[DFT-LDA] Ge₂InGaTe₅ (P3m1): N(E) within ~0.2 eV of EF = 0.339 states/eV per atom
[GGA-PBEsol] A15 V₃Co, -0.8% equibiaxial strain in (001) (remark: doubtful): N(E) within ~0.2 eV of EF = 0.757 states/eV per atom
[GGA-PBEsol] WC-type molybdenum phosphide, P = 4.5 GPa: N(E) within ~0.2 eV of EF = 0.377 states/eV per atom, average band velocity magnitude at EF = 6.394 10⁵ m/s, direction-averaged Drude plasma frequency = 5.632 eV, ab-plane unscreened plasma frequency = 5.325 eV, Drude plasma frequency for light polarized along c = 6.201 eV, orientation-averaged ρλ product = 10.88 10⁻¹⁶ Ω m²
[GGA-PBE] ScMoGa2 (Pmm2): N(E) within ~0.2 eV of EF = 0.696 states/eV per atom, average band velocity magnitude at EF = 3.152 10⁵ m/s
[r²SCAN] PrAu₂Cd (Fm-3m), +2.25% biaxial (001) strain at constant perpendicular cell length (remark: not the ground state; doubtful: the cells may be in different spin or electronic states, so their differences needn't come from the stated change): N(E) within ~0.2 eV of EF = 1.779 states/eV per atom, average band velocity magnitude at EF = 2.043 10⁵ m/s, spin polarization near the Fermi level = 67.38 %, maximum atom-resolved spin moment = 2.060 Bohr magnetons
[GGA-PBEsol] MgAg (Cmcm): N(E) within ~0.2 eV of EF = 0.297 states/eV per atom, average band velocity magnitude at EF = 11.79 10⁵ m/s
[GGA-PBEsol] WReSe3Te (P3m1), at 6 GPa: N(E) within ~0.2 eV of EF = 0.571 states/eV per atom
[rVV10] AsSb3 (Cm), +1% biaxial strain in the (100) plane, other dimensions held (remark: doubtful): N(E) within ~0.2 eV of EF = 0.066 states/eV per atom